First-principles data

BeZn₄S₅ [I-4m2, No. 119]
functional: r²SCAN
∂Pa/∂T at constant strain at 300 K: 1.7 MPa/K
thermal pressure coefficient along the b axis at 300 K: 1.7 MPa/K
c-axis thermal pressure coefficient at 300 K: 1.8 MPa/K

MoW₃Se₄S₄ [P-6m2, No. 187]
functional: HSE
high-frequency dielectric constant ε∞: 11.2
optical refractive index: 3.34
linear birefringence: 1.340
reflectance in the transparent region below the gap: 0.291
clamped-ion polarisability: 42.8 Å³ per formula unit

SnGaZnSb₃ [Imm2, No. 44], holes
functional: r²SCAN+SOC
remark: The undoped crystal's own electrons and holes change the coefficient by 10 μV/K or more up to 10¹⁹ per cm³ at 300 K, up to 10²⁰ at 600 K and up to 10²⁰ at 900 K, and the second set's often at heavier doping and lower temperature too. Those values, of which some even have their sign reversed, hang on the gap, and on giving electrons and holes the same relaxation time. r2SCAN can close a real gap
thermopower S with 1e+18 carriers/cm³ at 600 K: -101 μV/K
thermopower S with 1e+19 carriers/cm³ at 600 K: -40 μV/K
thermopower S with 1e+20 carriers/cm³ at 600 K: 121 μV/K

ScTe₂ [Immm, No. 71]
functional: r²SCAN
unscreened plasma frequency: 4.0 eV
root-mean-square Fermi velocity: 0.78 ×10⁶ m/s
density of states at the Fermi level for both spins: 0.28 per eV per atom
Eliashberg coupling constant λ: 0.45
λtr: 0.56
phonon energy ħω where cumulative λtr(ω) reaches λtr/2: 12 meV